{"compound": "Sc-Ru-Cu compound Sc₃Ru₂Cu", "space_group": "Cmmm", "method": "r²SCAN", "DOS near E_F (about ±0.2 eV) [states/eV per atom]": 0.407, "polarization-averaged intraband plasma energy [eV]": 4.369, "orientation-averaged ρλ product [10⁻¹⁶ Ω m²]": 14.51}
{"compound": "Mn2CoGe", "space_group": "F-43m", "system": "-3% biaxial strain in the (001) plane, other dimensions held", "method": "LDA", "DOS near E_F (about ±0.2 eV) [states/eV per atom]": 0.855, "mean Fermi velocity ⟨v_F⟩ [10⁵ m/s]": 1.394, "spin polarization P close to the Fermi level [%]": 78.13, "largest atomic spin magnetic moment [μ_B]": 2.245, "strain energy [meV atom⁻¹]": 34.85, "mean in-plane stress σ_∥ (positive = tensile) [GPa]": -18.31}
{"compound": "Heusler Co₂MnGa", "space_group": "Fm3̄m", "system": "+1.5% uniaxial strain along [111]", "method": "LDA", "DOS near E_F (about ±0.2 eV) [states/eV per atom]": 0.530, "mean Fermi velocity ⟨v_F⟩ [10⁵ m/s]": 1.814, "spin polarization P close to the Fermi level [%]": 84.29, "largest atomic spin magnetic moment [μ_B]": 2.520, "strain energy [meV atom⁻¹]": 2.828, "uniaxial stress σ (positive in tension) [GPa]": 5.647, "measured": "unstrained Co2MnGa (L21, Fm-3m): ordered moment 3 μB (for Mn)"}
{"compound": "TaV3Ge2C2", "space_group": "P3m1", "method": "GGA-PBEsol", "DOS near E_F (about ±0.2 eV) [states/eV per atom]": 0.560, "G_VRH [GPa]": 109.1, "modulus of elasticity (Hill average) [GPa]": 277.7, "elastic modulus C11 [GPa]": 315.2, "elastic modulus C12 [GPa]": 131.9, "elastic modulus C13 [GPa]": 159.4}
{"compound": "La-Zn-Al compound LaZnAl₃", "space_group": "I4̄m2", "method": "HSE", "DOS near E_F (about ±0.2 eV) [states/eV per atom]": 0.198}
{"compound": "vanadium tantalum phosphide VTaP₂", "space_group": "Imm2", "method": "GGA-PBEsol", "DOS near E_F (about ±0.2 eV) [states/eV per atom]": 0.221, "mean Fermi velocity ⟨v_F⟩ [10⁵ m/s]": 2.618, "G_VRH [GPa]": 120.7, "modulus of elasticity (Hill average) [GPa]": 302.5, "VRH Poisson's ratio": 0.253, "longitudinal wave velocity of the polycrystalline aggregate [km/s]": 6.522}
{"compound": "Ti-Ni-Al compound Ti₂Ni₃Al", "space_group": "P4/mmm", "method": "HISS", "DOS near E_F (about ±0.2 eV) [states/eV per atom]": 0.510}
{"compound": "rubidium zinc fluoride Rb₂ZnF₆", "space_group": "Fm3̄m", "method": "GGA-PBEsol", "remark": "doubtful: a missing or small moment may come from starting with too little spin, or none", "DOS near E_F (about ±0.2 eV) [states/eV per atom]": 1.084}